| formula | symmetry | system | theory | remark | result |
|---|---|---|---|---|---|
| GaAl5P6 | P31m | -0.5% uniaxial strain along [11-20] | GLLB-SC | - | calculated lowest direct bandgap 3.244 eV |
| 2H-LiTaS2 | - | - | GGA-PBEsol | without LO-TO splitting | highest-frequency Γ mode without LO–TO splitting 467 cm^-1 |